First-principles data

[r²SCAN+rVV10] freestanding (001)-oriented monoclinic Hf0.5Zr0.5O2 (P21/c) thin film with a thickness of 6 cation layers, Hf and Zr planes in alternation, 2×1 cell, bare slab, 2 Ga substituted for Hf and 1 O vacancy per 53 Å² cell, dopants in the next-to-surface cation layer of the pre-doping lower-vacuum-level face (remark: not checked against measurements; includes a lasting rearrangement of the host): average ECN of Ga = 4.45, average Ga–ligand distance in the first coordination shell = 1.915 Å, average q_Bader(Ga) = 1.92 e, Ga–Ga NN distance = 3.68 Å, separation of the closest Ga–V_O pair = 2.01 Å, mean bond-vector change far from the dopant atoms = 0.04 Å